Simulation summary

When Ba2V2Se5 (I4/mmm) is calculated with DFT-r2SCAN, the magnetic moment is 0.57 Bohr magnetons per atom.

When hexagonal Ti₂N₂Se (P6₃/mmc) is calculated with DFT-r2SCAN, the B0 is 165 GPa.

We ran HSE06, with r2SCAN's spin-orbit correction on In2Te5(I) (Cc) and found that its calculated bandgap of the PV cell absorber is 1.23 eV.

We ran DFT-PBEsol on cubic Ti-Co-Ir-In compound Ti₂Co₃IrIn₂ (Pn3̄m) and found that its shear modulus of elasticity is 66 GPa and its elastic modulus (E) is 178 GPa.